Calculated properties

crystal & symmetry & method & remark & result \\
\hline
Ca₃GaO (calcium gallium oxide) & Pm3̄m & DFT-r2SCAN & metallic, and in good metals electrons carry most of the heat & Pugh's ductility index (B/G) 1.33; speed of longitudinal sound waves 5.99 km/s; transverse sound velocity 3.67 km/s; average speed of sound 4.05 km/s; Debye temperature 432 K; κ_min 0.95 W/(m·K) \\
Ca2Au3Ge2 & C2/m & DFT-r2SCAN & - & plasma frequency 3.50 eV; square root of the mean-square Fermi velocity 5.66 ×10⁵ m/s; product of electrical resistivity ρ and carrier mean free path λ 24.8 ×10⁻¹⁶ Ω m²; min. plasma freq. 2.71 eV; ħω_p (max) 4.01 eV; ρ × λ (best axis) 19.3 ×10⁻¹⁶ Ω m² \\
Ca₆RhPd₅ intermetallic & Cmmm & DFT-r2SCAN & - & bandwidth of hyperbolic dispersion 0.00 eV; mean imaginary part of the interband dielectric function from 800 to 2500 nm 38 \\
MnTiF6·6H2O & R-3 & r2SCAN+U+rVV10 shifted to the HSE06 gap & - & refractive index perpendicular to the c axis at 589 nm 1.47; RI at 589 nm (along c) 1.48 \\
MgZr₂S₄ (magnesium zirconium sulfide) & P2/m & DFT-r2SCAN & - & mean Mg Bader volume 5.7 Å^3; mean Zr Bader volume 13.2 Å^3; mean S Bader volume 27.3 Å^3 \\
MgPd₄Au₃ intermetallic & I4/mmm & DFT-r2SCAN & - & bare conduction-electron plasma energy E_p 4.96 eV; lowest unscreened intraband plasma energy over electric-field directions 4.76 eV; quasi-static Q_LSPR (−ε_1/ε_2) at 633 nm 0.43; fraction of incident sunlight absorbed by an opaque specimen 35 %; luminous transmittance of a 10 nm thick film 29 %; bandwidth of hyperbolic dispersion 0.00 eV \\
AcTiAsO₂ & Cmcm & DFT-r2SCAN & - & CIELAB lightness L* 64; CIE a* 2; CIE b* -7; C* value in CIELAB color space 7 \\
Ti₃B₂ (titanium boride) & P4/mbm & DFT-r2SCAN & - & resistivity–mean free path product along the worst axis 27.4 ×10⁻¹⁶ Ω m² \\
K2Zn3SnP4 & Cm & DFT-r2SCAN & - & electric field gradient V_zz at Sn -5.88 ×10²¹ V/m²; electric field gradient asymmetry η at the tin nucleus 0.06 \\
YbSi₂O₂N₂ & P1 & DFT-r2SCAN & - & formation energy from the elements -2.26 eV atom⁻¹ \\
In6SnBi & P4/mmm & DFT-r2SCAN & - & real permittivity ε′ at 633 nm -34; imaginary part of the relative permittivity at 633 nm 21 \\
La₂InSbO₇ & Imma & r2SCAN shifted to the HSE06 gap & - & static index of refraction (electronic only) 1.98; ε_∞ 3.93; 589 nm refractive index 2.02; double refraction at long wavelengths 0.001; birefringence at 589 nm 0.002; constringence 37 \\